{"compound": "MgAl2O4 spinel", "space_group": "Fd-3m", "system": "B on Mg's site", "method": "hybrid DFT (HSE06)", "remark": "a lower state may be missing; a charge may not be stable; this method missed its lab check on levels", "zero phonon line (hole capture at charge 0) [eV]": 6.77, "relaxation energy (hole capture at charge 0) [eV]": 2.65, "mean phonon energy (hole capture at charge 0) [meV]": 90, "lower bound on the Huang Rhys factor (hole capture at charge 0)": 29.5, "classical barrier to nonradiative capture (hole capture at charge 0) [eV]": 1.60, "emission peak if radiative (hole capture at charge 0) [eV]": 4.12}
{"compound": "ferroelectric lithium niobate", "system": "cerium substitutional on lithium", "method": "r²SCAN with HSE06 band edges", "remark": "not checked against measurements", "zero phonon line (hole capture at charge +2) [eV]": 3.17, "relaxation energy (hole capture at charge +2) [eV]": 0.80, "mean phonon energy (hole capture at charge +2) [meV]": 68, "lower bound on the Huang Rhys factor (hole capture at charge +2)": 11.9, "classical barrier to nonradiative capture (hole capture at charge +2) [eV]": 1.74, "emission width at 300 K (hole capture at charge +2) [eV]": 0.59}
{"compound": "Al7InN8", "space_group": "Cm", "system": "cobalt in an interstitial position, ordered phase of the alloy", "method": "DD-RSH-CAM", "remark": "a lower state may be missing; this method missed its lab check on levels", "zero phonon line (hole capture at charge +1) [eV]": 2.73, "relaxation energy (hole capture at charge +1) [eV]": 0.64, "emission peak if radiative (hole capture at charge +1) [eV]": 2.09, "emission width at 300 K (hole capture at charge +1) [eV]": 0.60}
{"compound": "paratellurite (tellurium dioxide)", "system": "phosphorus substitutional on tellurium", "method": "hybrid DFT (HSE06)", "remark": "a charge may not be stable; not checked against measurements", "zero phonon line (hole capture at charge -1) [eV]": 2.36, "relaxation energy (hole capture at charge -1) [eV]": 0.83, "mean phonon energy (hole capture at charge -1) [meV]": 60, "classical barrier to nonradiative capture (hole capture at charge -1) [eV]": 0.69, "emission peak if radiative (hole capture at charge -1) [eV]": 1.52, "emission width at 300 K (hole capture at charge -1) [eV]": 0.58}
{"compound": "3R-molybdenum disulfide", "space_group": "R3m", "system": "nickel in an interstitial position", "method": "hybrid DFT (HSE06)", "remark": "a lower state may be missing; this method missed its lab check on levels", "zero phonon line (electron capture at charge +1) [eV]": 0.82, "relaxation energy (electron capture at charge +1) [eV]": 0.16, "mean phonon energy (electron capture at charge +1) [meV]": 39, "lower bound on the Huang Rhys factor (electron capture at charge +1)": 4.1, "classical barrier to nonradiative capture (electron capture at charge +1) [eV]": 0.69, "emission peak if radiative (electron capture at charge +1) [eV]": 0.66}
{"compound": "zinc-blende AlAs", "space_group": "F-43m", "system": "W on Al's site", "method": "hybrid DFT (HSE06)", "zero phonon line (hole capture at charge 0) [eV]": 1.34, "relaxation energy (hole capture at charge 0) [eV]": 0.21, "mean phonon energy (hole capture at charge 0) [meV]": 35, "lower bound on the Huang Rhys factor (hole capture at charge 0)": 6.1, "classical barrier to nonradiative capture (hole capture at charge 0) [eV]": 1.49, "emission peak if radiative (hole capture at charge 0) [eV]": 1.13}
{"compound": "beta-Ga2O3", "space_group": "C2/m", "system": "N on O's site, on the 4i site with 3 Ga neighbours at a mean 1.87 Å", "method": "DD-RSH-CAM", "remark": "this method missed its lab check on levels", "zero phonon line (hole capture at charge -1) [eV]": 4.29, "relaxation energy (hole capture at charge -1) [eV]": 1.11, "mean phonon energy (hole capture at charge -1) [meV]": 62, "lower bound on the Huang Rhys factor (hole capture at charge -1)": 17.8, "classical barrier to nonradiative capture (hole capture at charge -1) [eV]": 2.29, "emission peak if radiative (hole capture at charge -1) [eV]": 3.18}
{"compound": "bixbyite indium oxide", "space_group": "Ia-3", "system": "silver in an interstitial position", "method": "hybrid DFT (HSE06)", "remark": "a lower state may be missing; this method missed its lab check on levels", "zero phonon line (electron capture at charge +2) [eV]": 2.00, "relaxation energy (electron capture at charge +2) [eV]": 0.77, "mean phonon energy (electron capture at charge +2) [meV]": 57, "lower bound on the Huang Rhys factor (electron capture at charge +2)": 13.5, "classical barrier to nonradiative capture (electron capture at charge +2) [eV]": 0.49, "emission peak if radiative (electron capture at charge +2) [eV]": 1.23}
{"compound": "Al7GaN8", "space_group": "Cm", "system": "silicon substitutional on nitrogen, ordered alloy, 2a site coordinated by 3 Al and 1 Ga at an average distance of 1.91 Å", "method": "hybrid DFT (HSE06)", "remark": "not checked against measurements", "zero phonon line (electron capture at charge 0) [eV]": 2.48, "relaxation energy (electron capture at charge 0) [eV]": 0.65, "mean phonon energy (electron capture at charge 0) [meV]": 79, "lower bound on the Huang Rhys factor (electron capture at charge 0)": 8.2, "classical barrier to nonradiative capture (electron capture at charge 0) [eV]": 1.28, "emission peak if radiative (electron capture at charge 0) [eV]": 1.83}
{"compound": "ferroelectric lithium tantalate", "system": "chlorine substitutional on oxygen", "method": "hybrid DFT (HSE06)", "remark": "this method missed its lab check on levels", "zero phonon line (hole capture at charge 0) [eV]": 5.15, "relaxation energy (hole capture at charge 0) [eV]": 0.90, "mean phonon energy (hole capture at charge 0) [meV]": 87, "lower bound on the Huang Rhys factor (hole capture at charge 0)": 10.4, "classical barrier to nonradiative capture (hole capture at charge 0) [eV]": 5.02, "emission peak if radiative (hole capture at charge 0) [eV]": 4.25}
{"compound": "m-hafnium oxide", "system": "tantalum in an interstitial position", "method": "r²SCAN with HSE06 band edges", "remark": "a lower state may be missing; an unsure finite-size correction", "zero phonon line (hole capture at charge +3) [eV]": 2.98, "relaxation energy (hole capture at charge +3) [eV]": 1.04, "mean phonon energy (hole capture at charge +3) [meV]": 59, "lower bound on the Huang Rhys factor (hole capture at charge +3)": 17.7, "classical barrier to nonradiative capture (hole capture at charge +3) [eV]": 0.90, "emission width at 300 K (hole capture at charge +3) [eV]": 0.65}
{"compound": "In3AlAs4", "space_group": "P-43m", "system": "interstitial N, an ordered alloy", "method": "hybrid DFT (HSE06)", "remark": "a lower state may be missing; this method missed its lab check on levels", "zero phonon line (electron capture at charge +1) [eV]": 0.74, "relaxation energy (electron capture at charge +1) [eV]": 1.21}
{"compound": "rhombohedral yttrium oxyfluoride", "system": "antimony substitutional on yttrium", "method": "r²SCAN with HSE06 band edges", "zero phonon line (electron capture at charge +2) [eV]": 4.15, "relaxation energy (electron capture at charge +2) [eV]": 2.17, "mean phonon energy (electron capture at charge +2) [meV]": 59, "lower bound on the Huang Rhys factor (electron capture at charge +2)": 37.0, "classical barrier to nonradiative capture (electron capture at charge +2) [eV]": 0.45, "emission width at 300 K (electron capture at charge +2) [eV]": 0.93}
{"compound": "ceria (CeO2)", "space_group": "Fm-3m", "system": "interstitial Cl", "method": "r²SCAN with HSE06 band edges", "remark": "a lower state may be missing", "zero phonon line (electron capture at charge 0) [eV]": 2.43, "relaxation energy (electron capture at charge 0) [eV]": 0.66, "mean phonon energy (electron capture at charge 0) [meV]": 50, "lower bound on the Huang Rhys factor (electron capture at charge 0)": 13.1, "classical barrier to nonradiative capture (electron capture at charge 0) [eV]": 1.18, "emission width at 300 K (electron capture at charge 0) [eV]": 0.50}
{"compound": "2H-tungsten diselenide", "system": "platinum substitutional on tungsten", "method": "DD-RSH-CAM", "zero phonon line (electron capture at charge 0) [eV]": 0.76, "relaxation energy (electron capture at charge 0) [eV]": 0.06, "emission peak if radiative (electron capture at charge 0) [eV]": 0.71, "emission width at 300 K (electron capture at charge 0) [eV]": 0.13}
{"compound": "Al7ScN8", "space_group": "Cm", "system": "chlorine substitutional on nitrogen, chemically ordered alloy, 2a site, 4 Al neighbors, mean bond length 1.94 Å", "method": "r²SCAN with HSE06 band edges + a polaron self-interaction correction", "remark": "a charge may not be stable", "zero phonon line (hole capture at charge +1) [eV]": 4.60, "relaxation energy (hole capture at charge +1) [eV]": 0.70, "mean phonon energy (hole capture at charge +1) [meV]": 84, "lower bound on the Huang Rhys factor (hole capture at charge +1)": 8.3, "classical barrier to nonradiative capture (hole capture at charge +1) [eV]": 5.46, "emission width at 300 K (hole capture at charge +1) [eV]": 0.59}